DFT results

Within PBEsol on r2SCAN geometries, the model's 3 Mo atoms bonded to ten Mo and two Hf in the electrode in a stack of monoclinic HfO2(010) between Mo(110) electrodes (remark: atoms' shifts narrowly missed their lab check; one small model of the interface) is found to have an initial-state ⟨ΔEB⟩ of Mo 3d referenced to the mean line inside the electrode of -0.26 eV, a minimum Mo 3d initial-state CLS with respect to the average line position in the electrode interior of -0.27 eV and a highest Mo 3d binding energy shift in the initial-state approximation, relative to the average binding energy in the electrode interior of -0.23 eV.
Within PBEsol on r2SCAN geometries, the model's 2 Mo atoms bonded to six Mo and three O in the electrode in a stack of Mo(110)/a-Al2O3/Mo(110) stack with 6.2 extra O atoms per nm² (remark: atoms' shifts narrowly missed their lab check; one small model of the interface; the stack has a lower, rebuilt form) is found to have an initial-state ⟨ΔEB⟩ of Mo 3d referenced to the mean line inside the electrode of 0.63 eV, a minimum Mo 3d initial-state CLS with respect to the average line position in the electrode interior of 0.62 eV and a highest Mo 3d binding energy shift in the initial-state approximation, relative to the average binding energy in the electrode interior of 0.64 eV.